ZrHfC2 in #123; r2SCAN meta-GGA; E_f -1.1 eV per atom
kesterite-type copper zinc germanium sulfide, [110] axis strained by -3%, remaining dimensions unchanged; r2SCAN meta-GGA; median energy of optical transitions 5.252 eV; E_strained − E_unstrained 8.105 meV atom⁻¹; uniaxial stress (tension positive) -4.563 GPa
TaVO4 in #13; HSE06 hybrid DFT (remark: doubtful); calculated bandgap energy 2.6 eV
Co3Pt2Si4 in #156; r2SCAN meta-GGA; E_f -0.2 eV per atom